{"formula": "hydroxylated monoclinic ZrO2(-111), with 4.5 bridging OH per nm²", "case": "surface Zr atom (bonded to 6 O, and to O of the adsorbate; 1.6 Å below the adsorbate-free surface's top heavy atom) beside the adsorbed product of the step O-Hf(C5H5)(NMe2)2* + H2O → O-Hf(C5H5)(NMe2)(OH)* + HNMe2 (earlier: HfCp(NMe2)3 binds at O-H and loses NMe2 as HNMe2), coverage 0.75 per nm²", "xc": "r2SCAN ΔSCF on r2SCAN+rVV10 geometries", "remark": "its lab check passed, but had no case like this; its calibration, in a metal, may not carry over; the product may have lower forms; less sure for a transition metal in a compound", "Zr 3d5/2 core-level binding energy (CLBE, from the surface's pre-adsorption vacuum level, aligned to one measured peak) [eV]": 186.12}